Compound & Symmetry & Method & Highest polar longitudinal frequency [cm-1] \\
\hline
NaErS$_2$O$_8$ & P2$_1$/m & r2SCAN & 1314 \\